r2SCAN meta-GGA predicts that In2AlN2 [Pm] has a volumetric mass density of 6.07 g/cm³, an energy relative to the most stable decomposition products of 54 meV atom⁻¹, a cohesive energy of 4.23 eV per atom and a Fermi-level density of states of 0.09 per eV per atom.
r2SCAN+rVV10 gives Ru₂IrO₇ [C2/c] a volumetric mass density of 8.04 g/cm³, an energy relative to the most stable decomposition products of 4 meV atom⁻¹, a cohesive energy of 5.14 eV per atom and a Fermi-level density of states of 0.20 per eV per atom.